Within DFT (PBEsol), Sr3Ru2O7 [I4/mmm] (-1.5% uniaxial strain along [110]) is found to have a mean transverse strain of 0.370 %. Mg2O5Zn3 [R3m] (at a pressure of 6 GPa) was studied in mBJ, where its electron effective mass equals 0.39 m_e. HgTe2Zn [R3m] was studied in DFT (PBE), where its density equals 6.533 g/cm³ and its mean distance to the nearest neighbour equals 2.733 Å. antiperovskite Cr3GaN (under uniaxial strain of +1.5% in the [111] direction) was studied in PET-OMAD-S (machine-learned potential), where its energy relative to the unstrained cell equals 1.815 meV/atom and its uniaxial stress, positive in tension equals 3.647 GPa. A sheet of Ge2S3Se (at the lattice parameters of Sn2S3Se) was studied in DFT (PBEsol), where its computed band gap equals 0.48 eV. Within r2SCAN+rVV10, aluminum tantalate (AlTaO4) [Pc] (at the lattice parameters of ScTaO4) is found to have a computed band gap of 3.34 eV. Within MACE-MPA-0 (machine-learned potential), Mg6SSe4Te [P3m1] is found to have a bulk modulus of 46 GPa. Within PW91, TlCl [Pm-3m] is found to have a hole mass (harmonic mean over directions) of 0.362 m_e. Measurements on it find a hole mass of 0.98 m_e (along perpendicular to [100], polaron mass, X point, perpendicular to 100, cyclotron resonance). Within r2SCAN meta-GGA, a sheet of HfSSe (remark: doubtful) is found to have an electron affinity of 5.01 eV. Within DFT-LDA, O8Si3Sn [Cmmm] (under uniaxial strain of -0.8% in the [001] direction) is found to have a computed smallest direct gap of 3.770 eV. Within MACE-MPA-0 (machine-learned potential), CaLu2S4 [Fd-3m] is found to have a formation energy of -2.07 eV/atom. Within DFT (PBE), a sheet of NbS6W2 (uniaxial strain εxx = +1.2%, x ∥ shortest lattice vector) is found to have a work function of 5.84 eV.